First-principles data

According to r2SCAN+rVV10, InF in #57 has an EFG Vzz (In) of -10.4 ×10²¹ V/m², a (Vxx − Vyy)/Vzz at the In site of 0.12, an In quadrupolar coupling magnitude of 195 MHz, a highest In NQR frequency of 32.4 MHz, an EFG Vzz (F) of 3.57 ×10²¹ V/m² and a (Vxx − Vyy)/Vzz at the F site of 0.22.